[r²SCAN] a-In–Ga–Zn–O with cation ratio In:Ga:Zn = 2:1:2, O atom (bonded to 1 Ga and 3 Zn; 3.37 Å from the defect) at an O vacancy (charge 0; the missing O was bonded to 2 In and 2 Zn; nearest metals Zn at 1.6 Å, Zn at 1.7 Å, In at 1.9 Å, In at 2.6 Å and Ga at 3.4 Å) (remark: not checked against measurements; a learned potential made the glass; with the core hole its sign may differ): initial-state O 1s binding-energy shift (relative to its element's mean in the defect-free film) = -0.20 eV, initial-state O 1s binding-energy shift (relative to the same atom without the defect) = -0.05 eV
[GGA-PBEsol] hydroxyl-terminated monoclinic HfO2(-111) with 2.3 terminal and 2.3 bridged OH per nm², band of the bend of OH bonded to two Hf and Mo (the higher in wavenumber of 2 such; one mode per cell) at the reacting site after the step Mo(CO)6 → Mo(CO)5* + CO, cell covering 1.3 square nanometres (remark: not checked against measurements; the product may have lower forms; rough, from few k-points): infrared intensity (per cell, summed over both in-plane directions) = 180 km/mol
[HSE] alpha-quartz SiO2 (space group P3_221), complex of interstitial oxygen and a hafnium-for-silicon substitution, charge -1, spin 1/2, about C1 symmetry, nucleus: Si with 4 O at 1.59 to 1.63 Å, 2.96 Å from the atom with the most spin (remark: the isotropic part lacks core polarization): principal ²⁹Si hyperfine value (smallest in size) = 0.40 MHz, principal ²⁹Si hyperfine value (middle in size) = 1.64 MHz, principal ²⁹Si hyperfine value (largest in size) = 1.69 MHz
[GGA-PBEsol] dysprosium-doped wurtzite AlN (8.33% of cation sites), cell and ions relaxed to zero stress, one Al44Dy4N48 SQS cell, single ferroelectric domain (remark: not checked against measurements): elastic constant C11 = 334 GPa, elastic constant C12 = 136 GPa, elastic constant C13 = 115 GPa, elastic constant C33 = 304 GPa, elastic constant C44 = 99 GPa